Computed values

We ran PBEsol + harmonic transition-state theory on rescaled r2SCAN geometries and vibrations on an added carbon atom in amorphous TaN (ensemble average over cells, tunneling effects ignored) (remark: not checked against measurements; a most stable site has a host atom moved to another place, and a lower one may have been missed; an unconverged hop may be higher; leaves out a cell with no converged saddle; for H in metallic glasses such barriers are mostly above the measured ones; a learned potential made the glass; may be off by several orders of magnitude) and found that its log10 of the diffusion coefficient in m²/s at 25 °C is -75.0, its log10 of the diffusion coefficient in m²/s at 100 °C is -61.2 and its log10 of the diffusion coefficient in m²/s at 400 °C is -36.8. We ran ωB97M-V//ωB97X-D3(BJ) on the gas-phase protonolysis of (MeCp)Rh(chd) by CH3CH2OH, giving Rh(CH3CH2O)(chd) and MeCpH (MeCpH: 1-methylcyclopentadiene, chd: 1,3-cyclohexadiene) and found that its Eckart tunnelling factor κ at 100 °C for the highest TS is 1, its Eckart tunnelling factor κ at 200 °C for the highest TS is 1, its Eckart tunnelling factor κ at 300 °C for the highest TS is 1 and its Eckart tunnelling factor κ at 400 °C for the highest TS is 1. We ran r2SCAN+rVV10//rev-vdW-DF2 on CH3OH adspecies on the Al termination of Ni2Al3(10-11) (remark: the same calculation in rev-vdW-DF2 missed its lab check) and found that its energy of adsorption (negative = exothermic) is -1.03 eV and its ΔE_form with CH4, H2O and H2 gases as the energy reference is 0.25 eV. We ran r²SCAN on interfacial Cu in the Mo(110)/N-TaN(0001) coincidence interface (N-terminated TaN, WC structure type) (most compressed Mo site, solute density 1/1.05 nm⁻², coincidence cell 15:14, twist 0.4°, ε(TaN) = 1.4%, -0.7%) (remark: not checked against measurements; an idealized interface, with no sites tried inside the TaN) and found that its segregation energy relative to a substitutional site in bulk Mo (negative = favorable segregation) is 0.43 eV. When gaseous RuCl3Br (name: bromotrichlororuthenium) is calculated with G0W0@ωB97X-D3(BJ)//ωB97X-D3(BJ) (remark: not checked against measurements; a ground state's spin is unsure), the binding energy of occupied level 7 counted down from the HOMO, degenerate levels counted once is 14.1 eV, the binding energy of occupied level 8 counted down from the HOMO, degenerate levels counted once is 14.3 eV, the binding energy of occupied level 9 counted down from the HOMO, degenerate levels counted once is 24.5 eV and the binding energy of occupied level 10 counted down from the HOMO, degenerate levels counted once is 25.4 eV. We ran DD-PBE0 on HSE06 geometries on a vacancy of O next to interstitial H in θ-Al2O3 (C2/m) (charge 0, spin 1/2, on the O site with 3 Al at a mean 1.79 Å, about Cs symmetry, nucleus: Al with 1 H at 1.72 Å and 5 O at 1.85 to 2.01 Å, 3.37 Å from the atom with the most spin) (remark: this charge is never the stable one; the sign means little, as η is near 1) and found that its ²⁷Al quadrupolar coupling constant is 4.70 MHz. We ran ωB97X-D3(BJ) on the transition state of the gas-phase ligand exchange RuH3(O)F + SiH4 → RuH4(O) + SiH3F (singlet path) and found that its imaginary frequency ν‡ (absolute value) is 170 1/cm, its d(Ru–Si) of the additional bond between the reactants is 2.78 angstrom, its Mayer bond order of the extra ruthenium–silicon bond connecting the two reactant fragments is 0.28 and its net Hirshfeld charge on the first reactant moiety is 0.02 e. When the ligand transfer F* + SiH4 → H* + SiH3F, which hands H to a top Hf atom (originally bonded to 5 F and 3 O) on fluorinated m-HfO2(-111) with 18.3 F/nm² (cell area 1.31 nm²) is calculated with ωB97M-V//r2SCAN+rVV10 (remark: r2SCAN+rVV10 missed its lab check on barriers; the starting site has a lower form; the surface is metastable, as it has a lower form), the intrinsic barrier from the adsorbed state is 1.14 eV, the ETS − E_separated reactants is 0.82 eV and the transition-state energy relative to the adsorbed products is 0.08 eV.